When the reaction O-InMe2* + H2O2 → O-InMe(OMe)* + H2O (oxidant's insertion; following O-H* + InMe3 → O-InMe2* + CH4; the grafted In is bonded to one O and one OH of the surface) on α-cristobalite SiO2(101) with a single-silanol surface concentration of 4.9 × 10¹⁴ cm⁻² (simulation cell of area 1.63 nm²) is calculated with transition-state theory on r²SCAN+rVV10 (remark: not checked against measurements; a higher saddle may lie on the way; other bonds change too), the log10 of the barrier-crossing rate in s⁻¹ per vacant site from the gas phase at 100 °C and 1 Torr is 0.3, the log10 of the barrier-crossing rate in s⁻¹ per vacant site from the gas phase at 200 °C and 1 Torr is 0.5, the log10 of the barrier-crossing rate in s⁻¹ per vacant site from the gas phase at 300 °C and 1 Torr is 0.7, the log10 of the barrier-crossing rate in s⁻¹ per vacant site from the gas phase at 400 °C and 1 Torr is 0.9, the log10 of the rate constant (s⁻¹) for reaction from the adsorbed state at 100 °C is 0.5 and the log10 of the rate constant (s⁻¹) for reaction from the adsorbed state at 200 °C is 3.3.